{"compound": "HfTiSe2Te2", "space_group": "P3m1", "system": "P substituting for Te (next to 3 Ti), 1 in 8", "method": "DFT (LDA)", "density of states within about 0.4 eV of the Fermi level [states/eV per atom]": 0.333}
{"compound": "MgY2Ge2", "space_group": "P4/mbm", "system": "Ca_Y defect, substitution level 1/12", "method": "DFT (PBEsol)", "density of states within about 0.4 eV of the Fermi level [states/eV per atom]": 0.348}
{"compound": "FeB-type TiSi", "space_group": "Pnma", "method": "DFT (PBEsol)", "density of states within about 0.4 eV of the Fermi level [states/eV per atom]": 0.413}
{"compound": "hcp Zn", "method": "DFT (LDA)", "density of states within about 0.4 eV of the Fermi level [states/eV per atom]": 0.190}
{"compound": "C15 TiCo2", "space_group": "Fd-3m", "system": "Mn_Ti defect, substitution level 1/8", "method": "TPSS", "remark": "doubtful: the average over energy may be far from the value at the Fermi level itself, and can even change the other way", "density of states within about 0.4 eV of the Fermi level [states/eV per atom]": 1.327}
{"compound": "rock-salt LaAs", "space_group": "Fm-3m", "system": "neutral La vacancy, 54-atom cell", "method": "DFT (PBEsol)", "remark": "doubtful", "density of states within about 0.4 eV of the Fermi level [states/eV per atom]": 0.317}
{"compound": "Be12Ti", "space_group": "C2/m", "method": "DFT (PBE)", "density of states within about 0.4 eV of the Fermi level [states/eV per atom]": 0.212}
{"compound": "Zr3TiSi4", "space_group": "Pm", "method": "DFT (r2SCAN)", "density of states within about 0.4 eV of the Fermi level [states/eV per atom]": 0.319}
{"compound": "TaPbSe2", "space_group": "P-6m2", "system": "W_Ta defect, doped with 11.1% tungsten", "method": "DFT (PBEsol)", "remark": "doubtful", "density of states within about 0.4 eV of the Fermi level [states/eV per atom]": 0.317}
{"compound": "Ga3Al3N5P", "space_group": "P3m1", "system": "neutral N_i defect, periodic cell with 36 atoms", "method": "DFT (r2SCAN)", "density of states within about 0.4 eV of the Fermi level [states/eV per atom]": 0.076}
{"compound": "TiMoSe4", "space_group": "P-6m2", "method": "optB88-vdW", "density of states within about 0.4 eV of the Fermi level [states/eV per atom]": 0.289}
{"compound": "Ta2VN3", "space_group": "P3", "system": "neutral Vac_Ta defect (site 4 of 4), periodic cell with 36 atoms", "method": "DFT (r2SCAN)", "density of states within about 0.4 eV of the Fermi level [states/eV per atom]": 0.245}
{"compound": "FeSi2", "space_group": "P4/mmm", "system": "neutral B_i defect, periodic cell with 24 atoms", "method": "DFT (r2SCAN)", "density of states within about 0.4 eV of the Fermi level [states/eV per atom]": 0.335, "spin polarisation near the Fermi level [%]": 28.58, "largest spin moment on one atom [μB]": 0.999}
{"compound": "Ta5NbN3", "space_group": "Cm", "method": "DFT (PBE)", "density of states within about 0.4 eV of the Fermi level [states/eV per atom]": 0.370}
{"compound": "InGaB6N4P4", "space_group": "Cm", "method": "DFT (PBE)", "density of states within about 0.4 eV of the Fermi level [states/eV per atom]": 0.108}
{"compound": "Ti2NbN3", "space_group": "I4/mmm", "method": "DFT (PBE)", "density of states within about 0.4 eV of the Fermi level [states/eV per atom]": 0.448}